First-principles data

Calculations on Ni migration by the vacancy mechanism in Ni2SiO4 in Fd-3m (charge: 2, path: the easiest) with HSE06 on a learned potential's paths yield a migration energy ΔE_m of 1.02 eV.
Calculations on Ti migration by the interstitial mechanism in AlAs in F-43m (zinc-blende, charge +1, unpaired electrons: 3) with r²SCAN yield an E_mig for 3D diffusion of 1.96 eV.
Calculations on interstitial Ca (Ca_i) diffusion in polar orthorhombic hafnium oxide (q = +2) with RPA+ on HSE06's orbitals (remark: r2SCAN's barrier changed by +0.47 eV from the smaller supercell to the larger, so it may not be converged in the cell's size; r2SCAN's value in the smaller cell, where this and the later corrections are taken, differs from the larger cell's by 0.48 eV; this method missed its lab check) yield a migration energy E_m parallel to [0 0 1] of 2.25 eV.
Calculations on interstitial Cl (Cl_i) diffusion in garnet YAG (q = -1) with HSE (remark: In r2SCAN a form with the displaced host atom further from the guest, or the host further rearranged, lies up to 0.7 eV below the lowest compact form) yield an E_mig along [1 -1 1] of 0.98 eV.
Calculations on interstitial Mg (Mg_i) diffusion in CsCl-type ScMg (path: the easiest) with r2SCAN on a learned potential's paths yield a migration energy ΔE_m of 0.16 eV.
Calculations on Co migration by the interstitial mechanism in SiC in F-43m (3C, charge 0, unpaired electrons: 1) with HSE yield an E_mig for 3D diffusion of 2.37 eV.
Calculations on O migration by the interstitial mechanism in CaF2 in Fm-3m (fluorite-type, charge 0) with HSE yield an E_mig for 3D diffusion of 0.49 eV.
With HSE, we obtain for interstitial In (In_i) diffusion in wurtzite gallium nitride (q = +1) (remark: In r2SCAN a form with the displaced host atom further from the guest, or the host further rearranged, lies up to 0.2 eV below the lowest compact form) a migration energy in the (0 0 1) plane of 1.52 eV.
With r²SCAN, we obtain for interstitial P (P_i) diffusion in zinc-blende boron nitride (q = -1) (remark: The r2SCAN search in the smaller supercell gave a path whose top lies 0.3 eV above this path's highest saddle in that same cell; this method missed its lab check) a barrier to long-range migration in 3D of 5.47 eV.
With r²SCAN, we obtain for interstitial La (La_i) diffusion in zinc-blende ZnTe (q = +3) (remark: The r2SCAN search in the smaller supercell gave a path whose top lies 0.3 eV above this path's highest saddle in that same cell) an E_mig for 3D diffusion of 0.65 eV.
With r²SCAN, we obtain for interstitial H (H_i) diffusion in rhombohedral yttrium oxyfluoride (q = -1) an E_mig for 3D diffusion of 1.30 eV.
With r2SCAN on a learned potential's paths, we obtain for vacancy-mediated O self-diffusion in spinel zinc gallate (ion charge: -2, path: the easiest) a migration energy ΔE_m of 1.24 eV.
Calculations on interstitial Sb (Sb_i) diffusion in ordered zinc-blende SiGe (q = +1) with CCSD(T) embedded in RPA+ (remark: In r2SCAN a form with the displaced host atom further from the guest, or the host further rearranged, lies up to 0.2 eV below the lowest compact form; In r2SCAN the search met a form with two or more host atoms on other elements' sites, 1.3 eV under the path's top; The region's orbitals weren't clearly set apart from the rest in both structures, so the two regions may not be alike; The program warned of embedding_orbital_count_uncertain) yield a barrier to long-range migration in 3D of 1.00 eV.
Calculations on interstitial H (H_i) diffusion in monoclinic zirconia (q = +1) with CCSD(T) embedded in RPA+ (remark: this method missed its lab check) yield a diffusion barrier in the (1 0 0) plane of 0.50 eV.
Calculations on N migration by the vacancy mechanism in Al2O3 (θ-phase, on O's site, paired with a vacancy of O, charge -1) with r²SCAN (remark: At the highest saddle the closed shell isn't the lowest electronic state; this method missed its lab check) yield a migration energy E_m parallel to [0 1 0] of 4.72 eV.
With HSE, we obtain for interstitial N (N_i) diffusion in bixbyite scandium oxide (q = +3) an E_mig for 3D diffusion of 0.65 eV.
With HSE, we obtain for Fe migration by the interstitial mechanism in Si in Fd-3m (diamond-cubic, charge 0, unpaired electrons: 2) an E_mig for 3D diffusion of 0.72 eV.
Calculations on diffusion of Zn-site Be via Zn vacancies in wurtzite zinc oxide (q = -2) with RPA+ on HSE06's orbitals (remark: this method missed its lab check) yield a barrier to long-range migration in 3D of 1.71 eV.
Calculations on interstitial Br (Br_i) diffusion in zinc-blende boron arsenide (q = +1) with r²SCAN (remark: this method missed its lab check) yield a barrier to long-range migration in 3D of 1.16 eV.
Calculations on interstitial Cl (Cl_i) diffusion in zinc-blende ZnS (q = -1) with HSE (remark: r2SCAN's value in the smaller cell, where this and the later corrections are taken, differs from the larger cell's by 0.23 eV; this method missed its lab check) yield a barrier to long-range migration in 3D of 0.41 eV.
With r2SCAN on a learned potential's paths, we obtain for interstitial Ca (Ca_i) diffusion in hexagonal CaHgSn in P63mc (path: the easiest) a migration energy ΔE_m of 0.91 eV.
With r²SCAN, we obtain for C migration by the interstitial mechanism in HfZrO4 (ordered ferroelectric, charge +4) (remark: this method missed its lab check) a migration energy E_m parallel to [1 0 0] of 0.98 eV.
With RPA+ on r2SCAN's orbitals, we obtain for interstitial Ni (Ni_i) diffusion in rock-salt magnesium oxide (q = +2, unpaired electrons: 2) (remark: this method missed its lab check) a barrier to long-range migration in 3D of 0.36 eV.
Calculations on interstitial Ru (Ru_i) diffusion in tetragonal strontium titanate (q = +4, unpaired electrons: 2) with HSE (remark: The search reached its limit of time before it had tried every likely hop, so a lower path is likelier than usual; The test that the top is a first-order saddle didn't settle; this method missed its lab check) yield a barrier to long-range migration in 3D of 0.64 eV.